Computed values

HISS gives the As_Si–Hᵢ center in alpha-quartz silica [P3₂21, trigonal] (μ_tot(q = +2) = 0 μB, μ_tot(q = +1) = 1 μB) (remark: it has rearranged away from the named sites; one charge is never the lowest (negative U); the pair isn't bound at some charges; one vibration describes it poorly; such values missed their lab check) a Huang–Rhys S of the final charge state +2 after a vertical transition at the geometry of charge state +1 of 42, an effective phonon energy ħΩ in charge state +2, along the +2/+1 configuration coordinate of 86 meV, a Huang–Rhys S of the final charge state +1 after a vertical transition at the geometry of charge state +2 of 35, an effective phonon energy ħΩ in charge state +1, along the +2/+1 configuration coordinate of 98 meV and a full width at half maximum of the emission band at 0 K for electron capture at charge +2 of 0.53 eV.

DD-r²SCAN predicts that W on Hf's site in monoclinic HfO2 [P21/c] (net spin 2 μB at charge -2 and 1 μB at charge -3, in a metastable form at charge -2) (remark: one charge is never the lowest (negative U); the same atoms are lower as another defect; one vibration describes it poorly; from an extrapolated curve; such values missed their lab check) has a Huang–Rhys S of the final charge state -3 after a vertical transition at the geometry of charge state -2 of 92.